Computed values

At the BEEF-vdW level, the (010) facet of ordered Pt3Ge1.5Si0.5 in Amm2, orthorhombic (3.5-Å-thick slab) (remark: doubtful: it includes the strain energy of another functional's geometry) shows an E_surf of 0.79 J m-2.

According to vdW-DF2, the (001) surface of Sc3GeTe2 in Fddd (18.0 Å film) (remark: doubtful: it includes the strain energy of another functional's geometry) has an E_surf of 1.15 J m-2.

According to GAM, the (100) surface of SrPtZn in P4/nmm (4.3 Å film) (remark: doubtful: it includes the strain energy of another functional's geometry) has an E_surf of 0.60 J m-2.

At the HSE06 level, the (100) facet of BaMnN3 in Cmcm, orthorhombic (8.3-Å-thick slab) (remark: doubtful: it includes the strain energy of another functional's geometry) shows an E_surf of 0.73 J m-2.

At the PET-MAD-S 1.6 (machine-learned potential) level, the (0001) facet of Mg6RhAg2 in P-3m1, trigonal (8.7-Å-thick slab) shows an E_surf of 1.04 J m-2.

At the optPBE-vdW level, the (10-11) facet of SnTe2 in P-3m1, trigonal (9.3-Å-thick slab) shows an E_surf of 0.44 J m-2.

According to PBEsol, the (010) surface of TiPd in P21/m (9.0 Å film) has an E_surf of 2.03 J m-2.

According to HSE06, the (001) facet of TlAt in Fm-3m, cubic (10.5-Å-thick slab) has an E_surf of 0.07 J m-2.